Calculated properties

Calculations on BaY$_2$Si$_3$O$_{10}$ (P2$_1$/m, No. 11) with DFT (r2SCAN) (remark: without LO-TO splitting) yield a maximum zone-center phonon frequency (no LO-TO splitting) of 1064 1/cm.
Calculations on Zr$_5$Ga$_3$ (P6$_3$/mcm, No. 193) with DFT (r2SCAN) (remark: without LO-TO splitting) yield a maximum zone-center phonon frequency (no LO-TO splitting) of 244 1/cm.